Computed values

monoclinic HfO2, Y_Hf–Zr_Hf, charge +1, spin 1, about C1 symmetry, nucleus: Zr with 7 O at 2.00 to 2.27 Å, part of the defect, 3.65 Å from the atom with the most spin
functional: DFT-HSE06
remark: the isotropic part is numerically unsure by about 3 MHz; the isotropic part lacks core polarization
isotropic ⁹¹Zr hyperfine coupling a: 0.33 MHz